formula & space group & method & mean atomic volume [Å^3/atom] \\
\hline
Cu2Se2SnTe2Zn & C2 & r²SCAN+rVV10 & 25 \\
B2BeC2 & Pmmn & HSEsol & 8 \\